DFT results

Q: What does PET-MAD-S 1.6 (machine-learned potential) give for W2MoS6O3 in Cmmm (remark: doubtful: the cell and its end members may not have kept one structure)?
A: The W$_2$MoO$_9$–W$_2$MoS$_9$ mixing energy (Cmmm endmembers as reference) is 4.407 meV per atom.